Calculated properties

Formula	Symmetry	Theory	Density of states within about 0.2 eV of the Fermi level [states/eV per atom]
Ba2SrSn2Sb4	C2/m	r²SCAN+rVV10	0.256